Simulation summary

TiSi2 in Fddd, dissolved Rh, rich limits set by the pure elements or spontaneous vacancies, ignoring other compounds by RPBE on r2SCAN geometries (remark: the same calculation in r2SCAN missed its lab check; this route is in doubt) → equilibrium activation energy for diffusion by the Ti vacancy mechanism, relative to its most stable site (Ti-rich limit) 7.70 eV, Ti-rich equilibrium activation enthalpy of diffusion via V_Si, with its most stable site as the zero of energy 1.77 eV, Si-rich equilibrium activation enthalpy of diffusion via V_Ti, with its most stable site as the zero of energy 5.64 eV, equilibrium activation energy for diffusion by the Si vacancy mechanism, relative to its most stable site (Si-rich limit) 4.36 eV
Ti5Si3 in P63/mcm, W dissolved, rich limits set by the pure elements or spontaneous vacancies, ignoring other compounds by r2SCAN (remark: this method missed its lab check) → equilibrium activation energy for diffusion by the Ti vacancy mechanism, relative to its most stable site (Ti-rich limit) 6.01 eV, Si-rich equilibrium activation enthalpy of diffusion via V_Ti, with its most stable site as the zero of energy 4.71 eV
Ti2N in P42/mnm, Al dissolved, rich limits set by the pure elements or spontaneous vacancies, ignoring other compounds by r2SCAN (remark: this method missed its lab check) → equilibrium activation energy for diffusion by the Ti vacancy mechanism, relative to its most stable site (Ti-rich limit) 5.98 eV, N-rich equilibrium activation enthalpy of diffusion via V_Ti, with its most stable site as the zero of energy 3.77 eV
TiB2 in P6/mmm, Co dissolved, rich limits set by the pure elements or spontaneous vacancies, ignoring other compounds by PBEsol on r2SCAN geometries (remark: the same calculation in r2SCAN missed its lab check; may not be converged with the cell's size; this route is in doubt) → equilibrium activation energy for diffusion by the Ti vacancy mechanism, relative to its most stable site (Ti-rich limit) 12.92 eV, B-rich equilibrium activation enthalpy of diffusion via V_Ti, with its most stable site as the zero of energy 7.19 eV
TiN in Fm-3m, dissolved Ag, rich limits set by the pure elements or spontaneous vacancies, ignoring other compounds by optB86b-vdW on r2SCAN geometries (remark: the same calculation in r2SCAN missed its lab check) → equilibrium activation energy for diffusion by the Ti vacancy mechanism, relative to its most stable site (Ti-rich limit) 6.05 eV, Ti-rich equilibrium activation enthalpy of diffusion via V_N, with its most stable site as the zero of energy 3.46 eV, N-rich equilibrium activation enthalpy of diffusion via V_Ti, with its most stable site as the zero of energy 3.34 eV, equilibrium activation energy for diffusion by the N vacancy mechanism, relative to its most stable site (N-rich limit) 10.81 eV